When RbLiUBr6 in P-31c is calculated with r²SCAN+U, the magnetic moment is 0.22 Bohr magnetons per atom. When thallium cerium yttrium sulfide (Tl4CeY3S8) in R-3m is calculated with r²SCAN+rVV10, the magnetic moment is 0.06 Bohr magnetons per atom. We ran r2SCAN on MnPd6Au5 intermetallic in Cmmm and found that its magnetic moment is 0.00 Bohr magnetons per atom. When barium rhodium gold chloride (Ba4RhAuCl2) in P2/m is calculated with r²SCAN+rVV10, the magnetic moment is 0.03 Bohr magnetons per atom. We ran r²SCAN+U+rVV10 on thallium vanadium bromide (Tl2VBr6) in C2/m and found that its magnetic moment is 0.11 Bohr magnetons per atom. We ran r2SCAN on CeNiGa6 in P4/mmm and found that its magnetic moment is 0.00 Bohr magnetons per atom. We ran r2SCAN on ZrFe4Al8 intermetallic in I4/mmm and found that its magnetic moment is 0.49 Bohr magnetons per atom. We ran r²SCAN+U+rVV10 on CsZnVCl6 in C2 and found that its magnetic moment is 0.00 Bohr magnetons per atom. We ran r2SCAN on NbMnP in P-62m and found that its magnetic moment is 0.27 Bohr magnetons per atom. We ran r2SCAN on Ca2Mn2As2N in I4/mmm and found that its magnetic moment is 0.00 Bohr magnetons per atom. When MgHfCuIn in P4mm is calculated with r2SCAN, the magnetic moment is 0.07 Bohr magnetons per atom. We ran r2SCAN on W2Mn5SiB2 in P4/mbm and found that its magnetic moment is 0.00 Bohr magnetons per atom. When calcium manganese nitride (Ca5MnN5) in Pbcm is calculated with r2SCAN, the magnetic moment is 0.00 Bohr magnetons per atom. When sodium tantalum vanadium selenide (Na2TaVSe4) in P-6m2 is calculated with r2SCAN, the magnetic moment is 0.00 Bohr magnetons per atom. We ran r2SCAN on copper iron chromium sulfide (CuFe3Cr8S16) in P-4m2 and found that its magnetic moment is 0.39 Bohr magnetons per atom. When strontium americium vanadium oxide (SrAm3V4O16) in P-4m2 is calculated with r2SCAN, the magnetic moment is 0.24 Bohr magnetons per atom.